Simulation summary

crystal	symmetry	case	theory	remark	result
tetragonal AsFe$_2$(100)	-	film 9.2 angstroms in thickness	PBE	-	near-Fermi-level density of states (DOS, window half-width ≈ 0.2 eV) 0.870 states/eV per atom; degree of spin polarisation around E$_F$ -48.50 %; largest atomic spin magnetic moment 2.601 μ_B
ReSi$_4$V	-	film, in (100) orientation,, ~8 Å thick ({001} of the parent tetragonal lattice), outermost Si replaced by Ga	PBE	-	near-Fermi-level density of states (DOS, window half-width ≈ 0.2 eV) 0.761 states/eV per atom
rutile O$_2$V(100)	P4$_2$/mnm	film 9.1 angstroms in thickness	LDA	-	near-Fermi-level density of states (DOS, window half-width ≈ 0.2 eV) 0.472 states/eV per atom; degree of spin polarisation around E$_F$ 65.31 %; largest atomic spin magnetic moment 1.288 μ_B
Sn	-	film, in (001) orientation,, ≈9 Å thick, Sn → Si substitution at the outermost Sn sites	PBEsol	-	near-Fermi-level density of states (DOS, window half-width ≈ 0.2 eV) 0.476 states/eV per atom
MoNiSi	F-43m	(110) surface, 5.9 Å film	PBE	-	near-Fermi-level density of states (DOS, window half-width ≈ 0.2 eV) 0.815 states/eV per atom; degree of spin polarisation around E$_F$ 43.10 %; largest atomic spin magnetic moment 0.785 μ_B
4H-Cu	P63/mmc	(0001) surface, 4.2 Å film	PBE+D3	-	near-Fermi-level density of states (DOS, window half-width ≈ 0.2 eV) 0.358 states/eV per atom
Sb$_2$Ti	-	film, in (101) orientation,, ≈11 Å thick, Sb → Sn substitution at the outermost Sb sites	r2SCAN	-	near-Fermi-level density of states (DOS, window half-width ≈ 0.2 eV) 0.565 states/eV per atom
LaSe	-	film, in (110) orientation,, ≈8 Å thick, La → Lu substitution at the outermost La sites	PBEsol	-	near-Fermi-level density of states (DOS, window half-width ≈ 0.2 eV) 0.659 states/eV per atom
Cu2Sb-type MnAlGe	P4/nmm	(100) surface, 9.6 Å film	PBE	-	near-Fermi-level density of states (DOS, window half-width ≈ 0.2 eV) 0.547 states/eV per atom; degree of spin polarisation around E$_F$ -12.75 %; largest atomic spin magnetic moment 2.585 μ_B
Cd$_3$S$_2$Te	P-3m1	-	r2SCAN	-	near-Fermi-level density of states (DOS, window half-width ≈ 0.2 eV) 0.162 states/eV per atom
AlGeSr(11-20)	P-6m2	film 8.7 angstroms in thickness	LDA	-	near-Fermi-level density of states (DOS, window half-width ≈ 0.2 eV) 0.524 states/eV per atom
Al$_2$CoCu	-	film, in (110) orientation,, slab thickness of about 10 Å	r2SCAN	-	near-Fermi-level density of states (DOS, window half-width ≈ 0.2 eV) 0.337 states/eV per atom; largest atomic spin magnetic moment 1.108 μ_B
Re2AlB2	Cmmm	(110) surface, 11.7 Å film	LDA	-	near-Fermi-level density of states (DOS, window half-width ≈ 0.2 eV) 0.497 states/eV per atom
Li4Mg2AuGa	R3m	(11-20) surface, 11.5 Å film	PBE	doubtful	near-Fermi-level density of states (DOS, window half-width ≈ 0.2 eV) 0.380 states/eV per atom
Ge$_2$MoSi$_2$W	-	film, in (100) orientation,, film thickness ~8 Å, plane indexed on the ordered lattice	LDA (VWN)	-	near-Fermi-level density of states (DOS, window half-width ≈ 0.2 eV) 0.676 states/eV per atom
CuRu$_3$(11-20)	P-6m2	film 6.8 angstroms in thickness	PBE	-	near-Fermi-level density of states (DOS, window half-width ≈ 0.2 eV) 1.187 states/eV per atom
FeB-type HfSi(100)	-	film 13.7 angstroms in thickness	rev-vdW-DF2	-	near-Fermi-level density of states (DOS, window half-width ≈ 0.2 eV) 0.527 states/eV per atom
C11b MoSi$_2$(110)	-	film 4.6 angstroms in thickness	PBE	-	near-Fermi-level density of states (DOS, window half-width ≈ 0.2 eV) 0.716 states/eV per atom
AgIn	-	(100) film, about 12 Å thick ({101} on the underlying tetragonal axes), with Au for the outermost In	LDA (VWN)	doubtful	near-Fermi-level density of states (DOS, window half-width ≈ 0.2 eV) 0.344 states/eV per atom
rock-salt ZrN	Fm-3m	(001) surface, 6.8 Å film	r2SCAN	-	near-Fermi-level density of states (DOS, window half-width ≈ 0.2 eV) 0.318 states/eV per atom
CaFeCoAs2	I-4m2	-	PBE	-	near-Fermi-level density of states (DOS, window half-width ≈ 0.2 eV) 0.532 states/eV per atom
L21 AlNbRu$_2$(110)	-	film 4.3 angstroms in thickness	r2SCAN	-	near-Fermi-level density of states (DOS, window half-width ≈ 0.2 eV) 0.746 states/eV per atom
Au(001)	-	film 12.5 angstroms in thickness	PBE	-	near-Fermi-level density of states (DOS, window half-width ≈ 0.2 eV) 0.326 states/eV per atom
CrSi(001)	P2$_1$3	film 4.6 angstroms in thickness	PBE	-	near-Fermi-level density of states (DOS, window half-width ≈ 0.2 eV) 0.633 states/eV per atom; largest atomic spin magnetic moment 0.000 μ_B